Computed values

zinc-blende InP [F-43m], vacancy of P, charge +2, spin 1/2, about C3v symmetry, nucleus: In with 4 P at 2.55 to 2.59 Å, 3.99 Å from the atom with the most spin, mean of 3 alike / DD-PBE0 on HSE06 geometries (remark: this charge is never the stable one; the isotropic part lacks core polarization) / A_iso(¹¹⁵In) 17.2 MHz / ¹¹⁵In dipolar hyperfine coupling T (A∥ = A_iso + 2T) 2.03 MHz
InGaZnO4 [P2/m], Re on Ga's site, Ga and Zn ordered in rows, charge +3, spin 1/2, about Cs symmetry, nucleus: In with 6 O at 2.14 to 2.38 Å, 3.74 Å from the atom with the most spin / r2SCAN on HSE06 geometries (remark: the isotropic part lacks core polarization) / A_iso(¹¹⁵In) 40.1 MHz / ¹¹⁵In dipolar hyperfine coupling T (A∥ = A_iso + 2T) 4.35 MHz
bixbyite indium sesquioxide [Ia-3], iron substitutional on indium (Fe_In), charge +2, spin 3/2, on the In site with 6 O at a mean 2.18 Å, about S6 symmetry, nucleus: In with 6 O at 2.17 to 2.23 Å, 5.07 Å from the atom with the most spin, mean of 6 alike / r2SCAN on HSE06 geometries (remark: the isotropic part lacks core polarization) / A_iso(¹¹⁵In) -0.65 MHz / ¹¹⁵In dipolar hyperfine coupling T (A∥ = A_iso + 2T) 0.12 MHz